Computed values

H-precovered GaN(0001), reaction InCH3(g) + H* → InH(CH3)* (insertion in a surface bond) at a surface Ga atom, θ_H = 0.75 ML, cell area 1.05 nm²
functional: rev-vdW-DF2//r2SCAN+rVV10
remark: not checked against measurements; other bonds change too
barrier for the reverse reaction: 1.38 eV

O vacancy near the amorphous La2O3/amorphous SiO2 interface, 1.8 Å into the amorphous La2O3 from interface 1, total charge 0, reaction: the O vacancy + H2 → 2 H on its cations
functional: RPBE
remark: one path at one site in one model; the products have a lower arrangement; a lower spin state wasn't relaxed; not checked against measurements
reverse energy barrier: 2.41 eV
total-energy change from initial to final state: -2.15 eV

clean Si(001)-(2×1) surface with rebonded SB step edges, reaction AsH2C(CH3)3(g) → AsHC(CH3)3* + H* (dissociative adsorption) at two neighbouring rebonded atoms at a step's foot (bare Si and bare Si), 4.73 nm² simulation cell
functional: r2SCAN+rVV10
remark: this method missed its lab check on barriers; a structure isn't fully relaxed; the steps were kept buckled, though a level form with spins is lower in some methods
barrier for the reverse reaction: 1.40 eV

oxygen vacancy (V_O) in the vicinity of the β-Ga2O3(-201)/amorphous Al2O3 interface, 5.0 Å into the amorphous Al2O3 from interface 1, total charge +1, reaction: H in the O vacancy → the vacancy + H on a nearby anion
functional: HISS
remark: one path at one site in one model; not checked against measurements
reverse energy barrier: 0.73 eV

Ga dangling bond back-bonded to three N atoms near the interface of SiO2 on the polar faces of GaN, 0.7 Å into the GaN from interface 1, the Ga face, (0001), of GaN against SiO2, total charge 0, reaction: Ga• + H2 → Ga-H + H
functional: HSE06
remark: one path at one site in one model; the released atom ends up bonded, not free; more than one step, with one saddle converged; not checked against measurements
reverse energy barrier: 0.58 eV

otherwise clean silicon(001)-2×1 with one germanium atom in the nearest like top site not bonded to the site, reaction PH2* → PH* + H* (decomposition of an adsorbed fragment; the group's H moves to a surface Si atom that is two bonds from its site, and its P atom bonds to a surface Ge atom that is two bonds from its site) at the two atoms of one dimer (Si-PH2 and Si-H), 2.36 nm² simulation cell
functional: HSE06-D3(BJ)//r2SCAN+rVV10
remark: r2SCAN+rVV10 missed its lab check on barriers; a bare dimer is flat rather than buckled in some state; a spin crossing wasn't calculated; its electronic state is in doubt
barrier for the reverse reaction: 0.97 eV

an N dangling bond (backed by two Al and one Ga) near the interface of Si3N4 on the polar faces of Al0.25Ga0.75N, 0.8 Å into the Al0.25Ga0.75N from interface 2, the N face, (000-1), of Al0.25Ga0.75N against Si3N4, total charge 0, reaction: N-H + H′2 → N-H′ + HH′
functional: HISS
remark: one path at one site in one model; an end point may not be fully relaxed; more than one step, with one saddle converged; the path dips below its end; not checked against measurements
reverse energy barrier: 1.12 eV

SiO2(101) surface (α-cristobalite) bearing 4.9 OH/nm² as single silanols, reaction O-Zr(NMe2)3* + NH3 → O-Zr(NH2)(NMe2)2* + HNMe2 (co-reactant's ligand exchange; following O-H* + Zr(NMe2)4 → O-Zr(NMe2)3* + HNMe2; the grafted Zr is bonded to one O and one OH of the surface), 1.63 nm² simulation cell
functional: HSE06-D3(BJ)//r2SCAN+rVV10
remark: r2SCAN+rVV10 missed its lab check on barriers; a barrierless path may exist; a lower path may exist; other bonds change too
barrier for the back reaction of the adsorbed products: 2.29 eV

Ge(100)-(2×1), with one H on each dimer atom, etch step (*Ge)GeF3 + HCl(g) → *GeH + GeClF3(g) (HCl breaking the last Ge-Ge back bond; once the site has reacted with 2 HF), 1.28 nm² cell
functional: HSE06-D3(BJ)//r2SCAN+rVV10 with a ωB97M-V cluster correction
remark: r2SCAN+rVV10 missed its lab check on barriers; may include the relief of strain in an etched pit; other bonds change too
energy barrier for the reverse reaction, starting from an intermediate: 0.84 eV

C DB (C3≡C•, central C on a top-layer Si site) near the SiO2/4H-SiC interface (polar faces, model 4), 0.9 Å into the 4H-SiC from interface 1, the Si face, (0001), of 4H-SiC against SiO2, total charge 0, reaction: C-H → bare C + H on a nearby anion
functional: HSE06
remark: one path at one site in one model; the products have a lower arrangement; this method missed its lab check
reverse energy barrier: 0.13 eV
total-energy change from initial to final state: 3.94 eV

clean MgO(100) surface, etch step PF3(g) → F (on 2 Mg) + PF2 (on 2 Mg and 1 O) (PF3 breaking its P-F bond), lateral cell size: 1.41 nm²
functional: r2SCAN+rVV10
remark: not checked against measurements; the path starts from an adduct; the product is barely a minimum; the saddle covers only a later part of the step; the saddle covers only part of the step; the saddle may be that of another motion
reverse activation barrier: 0.00 eV

Ru(0001) with 1.0×10¹⁴ O/cm² on its terrace, etch step *RuO3 + *O → RuO4(g) (the Ru is an adatom, and takes O from the terrace), in-plane supercell area: 1.01 nm2
functional: r2SCAN+rVV10
remark: not checked against measurements; a higher saddle may lie on the way; a structure isn't fully relaxed; the saddle may be that of another motion
Ea,rev (from an intermediate): 0.18 eV